Simulation summary

1. N at the Σ7 (21-30)[0001] symmetric tilt grain boundary in hcp Ru, interstitial, 1.64 solute atoms per nm²: DFT (r2SCAN) min. N-Ru interatomic distance, d_min 1.94 Å, QTAIM (Bader) atomic charge of the N solute -1.04 e, expansion normal to the boundary relative to the clean boundary 0.06 Å